Calculated properties

Within PBE+D3(BJ), CdZnCl2Br2 (space group Cm) (+2% biaxial strain in the (100) plane) is found to have a me* of 0.31 m₀.